DFT results

r2SCAN meta-GGA predicts that an O atom (bonded to 1 In, 1 Ga and 2 Zn; 2.62 Å from the defect) at an O vacancy holding one H (charge -1; as H on metal; the missing O was bonded to 1 In, 1 Ga and 2 Zn; nearest metals Ga at 1.8 Å, Zn at 1.8 Å, In at 2.4 Å, Zn at 2.4 Å and Ga at 2.6 Å) in amorphous multicomponent oxide with In, Ga and Zn cations in a mole ratio of 3:2:1 (remark: such values missed their lab check; a learned potential made the glass; it may ionize in a larger cell; metals trap two of the electrons, and in HSE06 such forms are almost never as stable as charge +1) has a ¹⁷O QCC (C_Q) of 1.75 MHz and an electric-field-gradient (EFG) asymmetry η of 0.60.
r2SCAN meta-GGA gives an O atom (bonded to 1 In and 2 Ga; 3.82 Å from the defect) at interstitial H (charge +1; as a hydroxyl; nearest metals Ga at 2.3 Å, Ga at 2.5 Å, In at 2.5 Å, Ga at 2.6 Å and Ga at 3.0 Å) in amorphous indium-gallium oxide (1:5 In:Ga) (remark: such values missed their lab check; a learned potential made the glass) a ¹⁷O QCC (C_Q) of 5.45 MHz and an electric-field-gradient (EFG) asymmetry η of 0.76.